compound & system & functional & remark & defect concentration for a 10% reduction in lattice thermal conductivity at 300 K [cm⁻³] & defect concentration for a 50% reduction in lattice thermal conductivity at 300 K [cm⁻³] \\
\hline
4H-carborundum & point defect Li$_{C}$, 4H polytype, quasi-cubic (k) C site, charge -1, Li relaxed off the site, like an interstitial beside a vacancy, no free-carrier scattering, averaged over directions & HSE06 (partly with r2SCAN force constants) + T-matrix and Boltzmann transport & the same calculation in r2SCAN missed its lab check on dopants that give free carriers; the defect's scattering is probably a little low; from a small supercell, whose images affect the defect strongly & 4.5e+18 & 7.2e+19 \\